Calculated properties

diamond cubic Si (Fd-3m), Sn on Si's site next to Te on Si's site, charge +1, spin 1/2, about C3v symmetry, nucleus: Te with 3 Si at 2.62 to 2.63 Å and 1 Sn at 2.83 Å, part of the defect, 2.62 Å from the atom with the most spin by HSE (remark: probably depends on the cell's size; the isotropic part lacks core polarization; in a test radical the isotropic part was over 25% off the all-electron value) => principal ¹²⁵Te hyperfine value (smallest in size) -3180 MHz, principal ¹²⁵Te hyperfine value (middle in size) -3180 MHz, principal ¹²⁵Te hyperfine value (largest in size) -3231 MHz